At the r²SCAN level, an Al dopant on an In site (Al_{In}) in rhombohedral Ti2InN (R-3m, no. 166) (1 out of 7) shows a density of states N(E) averaged over approximately E_F ± 0.4 eV of 0.535 states/eV per atom.
According to vdW-DF2, Ta5MoIr6 (Pm) has a density of states N(E) averaged over approximately E_F ± 0.4 eV of 0.729 states/eV per atom.
According to GGA-PBEsol, Ti4V2Co5Ir (Cm) has a density of states N(E) averaged over approximately E_F ± 0.4 eV of 1.052 states/eV per atom, a degree of spin polarisation around E_F of 31.32 %, a maximum local spin moment of 1.142 Bohr magnetons and an excess enthalpy over a mechanical mixture of Immm Ti6Co5Ir and Immm V6Co5Ir of 10.43 meV per atom.
At the rev-vdW-DF2 level, a Cd dopant on a Sn site (Cd_{Sn}) (site 5 of 5) in rhombohedral Zr4NbNi5Sn5 (R3m, no. 160) (1 out of 15) shows a density of states N(E) averaged over approximately E_F ± 0.4 eV of 0.277 states/eV per atom.
According to LDA (VWN), monoclinic Au4Ag3In2 (C2/m, no. 12) has a density of states N(E) averaged over approximately E_F ± 0.4 eV of 0.308 states/eV per atom.
According to optB88-vdW, an Al dopant on a Sn site (Al_{Sn}) (site 1 of 3) in orthorhombic Ba2AgIn3Sn4 (C222, no. 21) (1 out of 12) has a density of states N(E) averaged over approximately E_F ± 0.4 eV of 0.351 states/eV per atom.
At the r²SCAN level, a C dopant on a N site (C_{N}) (next to 1 Hf, 1 Ti and 4 Zr) in tetragonal Hf2ZrTiN4 (P4mm, no. 99) (1 out of 16) shows a density of states N(E) averaged over approximately E_F ± 0.4 eV of 0.342 states/eV per atom.
According to GGA-PBEsol, orthorhombic PtSi (Pnma) has a density of states N(E) averaged over approximately E_F ± 0.4 eV of 0.248 states/eV per atom.